Simulation summary

## rutile SnO2 (space group P42/mnm), vacancy of Sn, charge -3, spin 1/2, about C1 symmetry, nucleus: Sn with 6 O at 2.01 to 2.08 Å, 2.06 Å from the atom with the most spin
r2SCAN on HSE06 geometries results
atomic spin population (Voronoi partitioning): -0.007 electrons

## the gas-phase dissociation MoFCl3⁻ → MoCl3 + F⁻
ωB97M-V//ωB97X-D3(BJ) results
remark: not checked against measurements
energy change on dissociation at 0 K: 4.01 eV

## an adlayer of CH3C on Si-terminated NiSi2(111), 1.15 nm² cell
RPBE//rev-vdW-DF2 results
remark: not checked against measurements; lies above a mixture of thinner and denser layers in rev-vdW-DF2
E_form per adsorbate (mean, 1.7 nm⁻², reference states CH4(g), H2(g)): 3.08 eV
E_form per adsorbate (mean, 2.6 nm⁻², reference states CH4(g), H2(g)): 3.05 eV

## tetragonal TiAl (titanium aluminide) (space group P4/mmm), decohesion between adjacent (111) planes, L1₀-ordered, cleavage between atomic layers 2.31 Å apart, exposing titanium and aluminum on each side
DFT-r2SCAN results
remark: r2SCAN probably overstates the clean faces' magnetism
largest magnetic moment on any atom after rigid separation by 1.9 Å: 0.96 Bohr magnetons
largest magnetic moment on any atom after rigid separation by 2.6 Å: 0.97 Bohr magnetons
largest magnetic moment on any atom after rigid separation by 3.6 Å: 0.98 Bohr magnetons
largest site magnetic moment with the two halves moved rigidly far apart: 0.98 Bohr magnetons

## MeOH adsorbed on Co(0001), with a full layer of H in fcc hollows, molecular adsorbate, areal density 1.19 nm⁻²
rev-vdW-DF2 results
remark: not checked against measurements
adsorption energy (negative if bound): -0.22 eV

## non-crystalline As2Se3, reaction As-Se + H2O → As-OH + H-Se of one molecule with one As-Se bond, at one 2.4 Å bond picked for a low transition state and for a low product, with the attacked As bonded to 3 Se, and the leaving Se to 2 As at an angle of 86° to the bond, before the molecule comes
r2SCAN+rVV10 results
remark: a learned potential made the glass
Bader charge on the attacked As atom: 0.50 e
net Bader charge on the departing Se: -0.36 e

## clean Ru(0001) surface, (1-ethyl-1,4-cyclohexadiene)(ethylbenzene)ruthenium adsorbed on a full inhibitor layer of acetylacetone (enol) (bound by Hacac → C5H7O2* + ½ H2; 2.5 per nm²), in-plane cell area 1.57 nm²
optB88-vdW//r2SCAN+rVV10 results
remark: not checked against measurements
non-dissociative adsorption energy (negative if bound): -1.24 eV

## the reaction Sc(cyclo[CCHCHCHCH])(Cp)* → Sc(Cp)* + cyclo[CCHCHCHCH]* on Al/Sc-terminated Al3Sc(111)
r2SCAN+rVV10//rev-vdW-DF2 results
remark: this method puts whole depositions too far uphill
reaction energy with each species adsorbed separately: 0.50 eV

## Si(100)-(2×1) slab with one OH at the same end of every dimer in a row and one H at the opposite end, surface O atom (bonded to Si, and to Hf of the adsorbate; level with the adsorbate-free surface's top heavy atom) beside the adsorbed product of the step O-H* + Hf(NEtMe)4 → O-Hf(NEtMe)3* + HNEtMe, adsorbate coverage of 0.85 per nm²
r2SCAN ΔSCF on r2SCAN+rVV10 geometries results
remark: its lab check passed, but had no case like this; the product may have lower forms
O 1s binding energy (referenced to the vacuum level of the adsorbate-free surface, calibrated to one measured line): 535.19 eV

## an adatom of H on free-standing monolayer GeS (puckered)
r2SCAN+rVV10 results
remark: such values missed their lab check
(+/−) CTL above the VBM: 1.13 eV
(+/−) CTL below the CBM: 0.85 eV
(+1/-1) transition level referenced to vacuum: -4.21 eV

## Cu2O(100) with bridging OH at an areal density of 5.6/nm², standing in for copper's native oxide, reaction [C5H7O2]* + Ru(tmm)(CO)3 → [C5H7O2]Ru(tmm)(CO)2* + CO (Ru(tmm)(CO)3 = tricarbonyl(trimethylenemethane)ruthenium) at a full inhibitor layer of acetylacetone (enol) (bound by Hacac + OH* → C5H7O2* + H2O; 2.8 per nm²), less one molecule per cell,, 10 Pa gas pressure, 1.43 nm² cell
transition-state theory on r2SCAN+rVV10 results
remark: not checked against measurements; an unconfirmed saddle; the separated products may be too high; with estimated vibrations
log10 of the site-normalised net rate (s⁻¹) at 150 °C, parallel reactions not considered: -19.8
log10 of the site-normalised net rate (s⁻¹) at 250 °C, parallel reactions not considered: -16.3
log10 of the site-normalised net rate (s⁻¹) at 350 °C, parallel reactions not considered: -13.9

## CH3-functionalized a-SiO2 with 4.1 Si-CH3 sites per nm², C atom (bonded to 3 H and Al; one of 3 alike) of intact adsorbed AlMe3, adsorbate coverage of 0.69 per nm²
HSE06 ΔSCF on r2SCAN+rVV10 geometries results
remark: its lab check passed, but had no case like this; one small patch, and a learned potential made the glass; at best metastable, as a reacted form is lower
C 1s binding energy (referenced to the vacuum level of the adsorbate-free surface, calibrated to one measured line): 287.63 eV